wurtzite Al0.67Sc0.33N(0001) thin-film capacitor with its top and bottom Pt(111) electrodes shorted together, 8 cation planes, zigzag-chain ordering, coherently strained fcc Pt, abrupt single-domain, W-substituted first electrode plane at the top interface, P toward the top interface | r2SCAN+rVV10 (remark: not checked against measurements; an electrode reconstructed) | zero-field P_z of the mid-film structure (layered hexagonal reference): 104.8 μC/cm2 | electric displacement at the centre of the film: 104.0 μC/cm2 | ε_zz at the film center (relative to bulk at the same in-plane lattice): -0.2 %
a shorted capacitor of polar (Pca21) HfO2 (001) between Ti-ended TiN(111) electrodes, 8 cation planes thick, rock-salt TiN strained to fit the film, abrupt single-domain model, polarization counted from cubic fluorite, with 1/2 F added for each outermost cation at its top interface, polarized away from the top interface | r2SCAN+rVV10 (remark: not checked against measurements) | zero-field surface-normal polarization of the local structure at mid-thickness (cubic fluorite taken as P = 0): 54.4 μC/cm2 | electric displacement at the centre of the film: 54.3 μC/cm2 | ε_zz at the film center (relative to bulk at the same in-plane lattice): -0.1 % | bulk-averaged out-of-plane polar cation–anion offset Δz_bulk: 0.29 angstrom